DFT results

r²SCAN+D3(BJ) gives Re substituting for Sn in Cu2ZnSnSe4 (I-42m) (1 in 5) a net spin magnetic moment per cell of 1.094 Bohr magnetons and a maximum local spin moment of 0.601 Bohr magnetons.
r²SCAN+D3(BJ) predicts that a Rh_Ta center in Ta2O5 (tantalum oxide) (Cmmm, No. 65) (1 in 12) has a net spin magnetic moment per cell of 2 Bohr magnetons and a maximum local spin moment of 0.716 Bohr magnetons.
GGA-PBEsol gives a neutral H vacancy (site 2 of 2) in CaH2ZnSiO5 (Cc) (40-atom cell) a net spin magnetic moment per cell of 1 Bohr magnetons and a maximum local spin moment of 0.246 Bohr magnetons.
AM05 gives a neutral K vacancy in KNaS (P4/nmm) (24-atom cell) a net spin magnetic moment per cell of 0.975 Bohr magnetons and a maximum local spin moment of 0.150 Bohr magnetons.
DD-RSH-CAM gives a Pd_Cd center in wurtzite CdSe (P6_3mc, No. 186) (1 in 18) a net spin magnetic moment per cell of 2 Bohr magnetons and a maximum local spin moment of 1.061 Bohr magnetons.
r2SCAN meta-GGA gives a neutral As_Al center (site 3 of 3) in InGa3Al3As7 (indium gallium aluminum arsenide) (R3m, No. 160) (42-atom cell) a net spin magnetic moment per cell of 0.000 Bohr magnetons and a maximum local spin moment of 0.000 Bohr magnetons.
r2SCAN meta-GGA predicts that a Sb_Si center in SrSiO3 (Pna2_1, No. 33) (1 in 8) has a net spin magnetic moment per cell of 1 Bohr magnetons and a maximum local spin moment of 0.282 Bohr magnetons.
DD-r²SCANH predicts that a neutral K vacancy in Rb3KAu2Sb2 (Pm) (32-atom cell) (remark: doubtful) has a net spin magnetic moment per cell of 1 Bohr magnetons.
TM predicts that a Ru_Al center in Sr2AlNbO6 (strontium aluminum niobium oxide) (Fm-3m, No. 225) (1 in 4) has a net spin magnetic moment per cell of 0.999 Bohr magnetons and a maximum local spin moment of 0.768 Bohr magnetons.
r2SCAN meta-GGA predicts that a N_O center in AuO (gold oxide) (I4_1/a, No. 88) (1 in 16) has a net spin magnetic moment per cell of 1 Bohr magnetons and a maximum local spin moment of 0.621 Bohr magnetons.
r2SCAN meta-GGA gives a Hg_Zn center in CuZn2P2O8 (P-1, No. 2) (1 in 4) a net spin magnetic moment per cell of 2 Bohr magnetons and a maximum local spin moment of 0.705 Bohr magnetons.
r²SCAN+D3(BJ) gives a Mo_Cd center in CdCN2 (R-3m, No. 166) (1 in 8) (remark: doubtful: the moment doesn't fit the electron count, so bands are partly filled on this k-mesh) a net spin magnetic moment per cell of 2.124 Bohr magnetons and a maximum local spin moment of 1.723 Bohr magnetons.
PBEsol+U predicts that a Cr_Ta center in thoreaulite (Ta2SnO6) (1 in 8) has a net spin magnetic moment per cell of 1.015 Bohr magnetons and a maximum local spin moment of 2.014 Bohr magnetons.
GGA-PBEsol predicts that a neutral V interstitial in CsVI3 (P63/mmc) (30-atom cell) (remark: not the ground state) has a net spin magnetic moment per cell of 15 Bohr magnetons.
MVS gives Cd substituting for Li in Li2O (Fm-3m) (3.85% Cd) a net spin magnetic moment per cell of 1 Bohr magnetons and a maximum local spin moment of 0.202 Bohr magnetons.
GGA-PBEsol gives Cu substituting for In in corundum-type In2O3 (R-3c) (1 in 12) a net spin magnetic moment per cell of 2 Bohr magnetons and a maximum local spin moment of 0.898 Bohr magnetons.